Simulation summary

- the gas-phase ion-pair formation e⁻ + Ru(Me-amd)(CO)2 → Ru(CO)2⁺ + Me-amd⁻ + e⁻, Me-amd: N,N'-dimethylacetamidinato: PBE0-D3(BJ)//ωB97X-D3(BJ) (remark: not checked against measurements) thermodynamic energy threshold E_thr at 0 K 9.83 eV
- TiN (titanium nitride) (space group Fm-3m, No. 225), vacancy-mediated iron diffusion, substitutional on the Ti site, paired with V_Ti: r2SCAN (remark: not checked against measurements; activation energies built on it missed their lab check) Em (3D) 3.16 eV, energy of the highest solute–vacancy exchange transition state above the lowest-energy solute–vacancy pair 1.51 eV
- the aqueous cleavage of the Zr-O bond of Zr(OH)2F-OZr(OH)3 (a cluster model of ZrO2) by HF with H3O⁺, 3 further explicit waters, etchant at 1 mol/L, its parts already together, a path on which the metal first binds the new group: PBE0-D3(BJ)/SMD//B3LYP-D4 (remark: this method missed its lab check; in ωB97M-V/SMD it lies below a neighboring minimum, so is no barrier from that side; includes the metal's uptake of water; the metal may hold too few waters; forms with a further bridge, which can be much lower, were left out) free energy at 25 °C of the third activated complex (2 hydrogen transfers) with the separated reactants taken as zero -100.4 kJ mol⁻¹
- amorphous SiO2 with 4.1 OH groups/nm², Si atom (in C8H11O2Si; bonded to 2 O and C, and to O of the surface) of the adsorbed product of the step O-H* + SiPh(OMe)3 → O-SiPh(OMe)2* + MeOH, adsorbed at an areal density of 0.69/nm²: PBEsol ΔSCF on r2SCAN+rVV10 geometries (remark: not checked against measurements; one small patch, and a learned potential made the glass; the surface is metastable, as it has a lower form; the product may have lower forms) core-level Si 2p3/2 binding-energy shift (relative to Si bonded to 3 O and C in gaseous SiPh(OMe)3) 0.62 eV
- In(NMe2)3 adsorbed on bare Cu(111), coverage 0.67 per nm², intact: r2SCAN+rVV10 deformation energy of the surface 0.75 eV, adsorbate deformation energy 1.05 eV, adsorbate-slab interaction energy, excluding deformation energies -4.94 eV, nonlocal dispersion component of E_ads -1.03 eV
- gas-phase reaction CH2 → CH + H: a collision-limit estimate on ωB97M(2)//PBE0-D3(BJ) (remark: not checked against measurements) log₁₀ of the upper-bound high-pressure-limit rate coefficient in s⁻¹ at 200 °C -31.2, log₁₀ of the upper-bound high-pressure-limit rate coefficient in s⁻¹ at 300 °C -22.9, log₁₀ of the upper-bound high-pressure-limit rate coefficient in s⁻¹ at 400 °C -17.1
- amorphous Al2O3 with 7.2 OH/nm², reaction [C8H17S]* + MoCl5 → Cl* + [C8H17S]MoCl4 at a full inhibitor layer of 1-octanethiol (bound by OctSH + OH* → C8H17S* + H2O; 4.5 per nm²), less one molecule per cell,, 1.11 nm² supercell: r2SCAN+rVV10 (remark: not checked against measurements; in the adsorbed product the ligand only bridges to the surface; one patch of a glass that a learned potential made; the slab has a lower form) reaction energy before product desorption, relative to the separated reactants -1.55 eV
- In2O3(111) (bixbyite, Ia-3, fluorinated surface, 3.4 F/nm²), reaction InCl2* + F* + SiCl4(g) → InCl3* + SiFCl3(g) at a top In atom (originally bonded to 3 O and 3 F), 1.78 nm² surface cell: HSE06-D3(BJ)//r2SCAN+rVV10 (remark: not checked against measurements; a state may be metastable) reaction energy of ligand uptake -0.92 eV
- reaction NbCp(CO)2* → NbCp(CO)* + CO* on Si-terminated NbSi2(10-12): harmonic transition-state theory on r2SCAN+rVV10//rev-vdW-DF2 (remark: the same calculation in rev-vdW-DF2 missed its lab check on barriers; the surface itself rearranges) log10(kf/s⁻¹) at 200 °C 8.1, log10(kf/s⁻¹) at 300 °C 8.9, log10(kf/s⁻¹) at 400 °C 9.5, lg(k_rev/s⁻¹) at 300 °C, site-normalised, unit coverages 4.2
- SiHCl2_ads → SiCl2_ads + H_ads on silicon-terminated tetragonal WSi2(112): harmonic transition-state theory on optB88-vdW//rev-vdW-DF2 (remark: the same calculation in rev-vdW-DF2 missed its lab check on barriers) log10(kf/s⁻¹) at 200 °C 6.1, log10(kf/s⁻¹) at 300 °C 7.1, log10(kf/s⁻¹) at 400 °C 7.9, lg(k_rev/s⁻¹) at 300 °C, site-normalised, unit coverages 5.2
- amorphous phase of In-Ga-Zn-O with 4:2:3 cation stoichiometry, In atom (bonded to 5 O; 3.87 Å from the defect) at an O vacancy (charge 0; the missing O was bonded to 2 In, 1 Ga and 1 Zn; nearest metals In at 1.7 Å, Zn at 1.9 Å, In at 2.5 Å, Ga at 2.6 Å and Zn at 3.5 Å): r2SCAN (remark: not checked against measurements; a learned potential made the glass; it may ionize in a larger cell; with the core hole its sign may differ) initial-state contribution to the In 1s binding energy shift from the average over In atoms in the defect-free film -0.07 eV, In 1s BE shift (initial state only, same atom, defective minus pristine) 0.03 eV
- hydrogen interstitial defect in a-In-Zn-O, In/Zn = 1/1, EF at the CBM, referenced to ½H2: HSE06 (remark: a learned potential made the glass; not checked against measurements) inter-sample standard deviation of the defect formation energy at its most stable site, charge +1 0.13 eV, std. dev. over samples of E_form at the lowest-energy site (charge -1, hydride sites only at charge -1) 0.21 eV
- amorphous phase of In-Ga-Zn-O with 3:1:2 cation stoichiometry, O atom (bonded to 3 In and 1 Zn; 3.45 Å from the defect) at interstitial H (charge +1; as a hydroxyl; nearest metals In at 2.6 Å, In at 2.6 Å, In at 2.7 Å, In at 3.1 Å and In at 3.3 Å): r2SCAN (remark: not checked against measurements; a learned potential made the glass; without the cell's charged background, about 0.2 eV higher per unit of positive charge; with the core hole its sign may differ) initial-state contribution to the O 1s binding energy shift from the average over O atoms in the defect-free film 0.57 eV, O 1s BE shift (initial state only, same atom, defective minus pristine) 0.07 eV
- isolated neutral Rh–Os atom pair, lowest-energy electronic state found: scalar-relativistic r2SCAN energy of the second-lowest electron configuration found relative to the lowest at r = 1.8 Å 0.01 eV, energy of the second-lowest electron configuration found relative to the lowest at r = 2 Å 0.23 eV, energy of the second-lowest electron configuration found relative to the lowest at r = 2.2 Å 0.36 eV
- the reaction CH3N(C)CH2CH2N(CH2)CH3* → CH3N(C)CH2CH2N(CH)CH3* + H* on Al/Ni-terminated NiAl(110): optB88-vdW//rev-vdW-DF2 (remark: the same calculation in rev-vdW-DF2 missed its lab check) activation energy from the adsorbed reactant 0.79 eV
- gaseous Ru(NMe2)3⁻, singlet, anion of: tris(dimethylamido)ruthenium: ωB97X-D3(BJ) Hirshfeld charge q(Ru) 0.20 e, sum of Hirshfeld atomic charges within each NMe2 ligand -0.40 e